compound & space group & method & remark & result \\
\hline
InAl$_2$AsSb$_2$ & I$\bar{4}$m2 & PW91 & - & mean atomic volume 29.4 Å³ per atom \\
rutile RuO$_2$ & - & optB88-vdW & - & mean density of states in a window of roughly ±0.2 eV centred on E$_F$ 0.559 states/eV per atom \\
Al4SbP3 & P-43m & PET-OMAD-S (machine-learned potential) & - & shear modulus (VRH average) 36.77 GPa; Hill-averaged Young's modulus 94.33 GPa; highest Gamma-point phonon wavenumber of the calculated cell 402.7 cm⁻¹; ΔE$_{mix}$ vs. F$\bar{4}$3m AlSb and F$\bar{4}$3m AlP 49.99 meV/atom; Hill-averaged Poisson ratio 0.283; Vickers hardness predicted by an empirical model 5.553 GPa \\
TiRu$_2$Ga & P4/mmm & PET-OMat-S (machine-learned potential) & without LO-TO splitting & maximum zone-center phonon frequency (no LO-TO splitting) 254 cm⁻¹ \\